DFT results

Within r2SCAN+rVV10, tetragonal TiAl(110)/hexagonal Ti(10-11) is found to have a work of separation (WoS) of 3.87 J/m², a shortest nearest-neighbor distance across the interface of 2.68 Å and a Φ(TiAl) − Φ(Ti) of 0.195 eV.

Within r2SCAN+rVV10 with HSE06 band edges, the interface between Ag(111) and Ca-terminated CaSnO3(010) is found to have an n-SBH of 1.06 eV.

Within r2SCAN+rVV10, orthorhombic ScSi(111)/trigonal CaCd2As2(10-11) (remark: this method failed a lab check: work of separation) is found to have a work of separation (WoS) of 1.01 J/m².

cubic pyrochlore Ca2Ta2O7(110)/tetragonal CuGaS2(110) was studied in r2SCAN+rVV10, where its work of separation (WoS) equals 0.738 J/m², its shortest nearest-neighbor distance across the interface equals 1.89 Å and its interfacial dipole shift equals -1.02 eV.

Cmc21 SrBi2Ta2O9(110) on I-42d ZnGeAs2(101), fit 3 was studied in r2SCAN+rVV10, where its work of separation (WoS) equals 1.02 J/m², its shortest nearest-neighbor distance across the interface equals 1.86 Å and its interfacial dipole shift equals -1.11 eV.

Within r2SCAN+rVV10, 3C-Ag(111)/orthorhombic MgTi2O5(001) is found to have a shortest nearest-neighbor distance across the interface of 2.50 Å and an interfacial dipole shift of 1.13 eV.

an orthorhombic Si2CN4(100)/cubic In2O3(100) junction was studied in r2SCAN+rVV10 with HSE06 band edges, where its hole barrier from Si2CN4 into In2O3 equals 0.378 eV and its electron barrier from In2O3 into Si2CN4 equals 3.54 eV.

a hexagonal MoTe2(0001)/rhombohedral RbLaO2(0001) junction was studied in r2SCAN+rVV10 with HSE06 band edges, where its hole barrier from MoTe2 into RbLaO2 equals -0.127 eV and its electron barrier from RbLaO2 into MoTe2 equals -3.66 eV.

Within r2SCAN+rVV10, Td-WTe2/ML Bi2Se3 is found to have a work of separation without relaxation of 0.268 J/m², an interlayer distance of 3.21 Å, a WF of the contact of 4.74 eV and a vacuum level with the sheet relative to that without it of 0.199 eV.

a tetragonal LaOCl(001)/cubic Si(110) junction, lattice match 2 was studied in r2SCAN+rVV10 with HSE06 band edges, where its hole barrier from LaOCl into Si equals -3.63 eV and its electron barrier from Si into LaOCl equals 0.855 eV.

Within r2SCAN+rVV10 with HSE06 band edges, a trigonal Te(10-10)/tetragonal ZnGeAs2(100) junction is found to have a hole barrier from Te into ZnGeAs2 of -0.0664 eV and an electron barrier from ZnGeAs2 into Te of -0.676 eV.

Within r2SCAN+rVV10 with HSE06 band edges, a rhombohedral Al4C3(0001)/cubic AgBr(100) junction is found to have a hole barrier from Al4C3 into AgBr of 0.113 eV and an electron barrier from AgBr into Al4C3 of 0.312 eV.

Within r2SCAN with HSE06 band edges, Ca on amorphous HfSiO4 (remark: a learned potential made the glass; doubtful) is found to have a p-SBH of 5.15 eV.

Within r2SCAN+rVV10, P-3m1 Sb2Te(0001) on R-3m Ba2NF(10-11) (remark: this method failed a lab check: work of separation) is found to have a work of separation (WoS) of 0.527 J/m².

Within r2SCAN+rVV10 with HSE06 band edges, the orthorhombic Ag3Sn(100)/cubic MgRh2O4(111) contact (remark: this method failed a lab check: a barrier's change between two metals on one substrate) is found to have an n-SBH of 1.66 eV and a p-SBH of 1.46 eV.

Within r2SCAN+rVV10 with HSE06 band edges, the tetragonal TiAl3(101)/orthorhombic Sr2PdO3(001) contact (remark: this method failed a lab check: a barrier's change between two metals on one substrate) is found to have an n-SBH of 0.627 eV and a p-SBH of 1.40 eV.